First-principles data

Within Stillinger-Weber (force field), Cd3HgSeTe3 (R3m) is found to have a bulk modulus of 45 GPa.
K2Na2H4Se3S (Cm) was studied in PET-OMat-S+D3(BJ) (machine-learned potential), where its bulk modulus equals 15 GPa.
Within PET-OMat-S (machine-learned potential), ScInN2 (R-3m) is found to have a bulk modulus of 178 GPa.
Within PET-OMAD-S (machine-learned potential), SrZn4Cu (Cmmm) is found to have a bulk modulus of 68 GPa.
InGaAlN3 (Cm) was studied in PET-MAD-S 1.6 (machine-learned potential), where its bulk modulus equals 179 GPa.
Within DFT-PBEsol, Al3InGa2P2Sb4 (C2) is found to have a bulk modulus of 60 GPa.
Ge4STeSe2 (Pm) was studied in rVV10, where its bulk modulus equals 27 GPa.
YSc4AlN6 (Pm) was studied in PET-MAD-S 1.6+D3(BJ) (machine-learned potential), where its bulk modulus equals 180 GPa.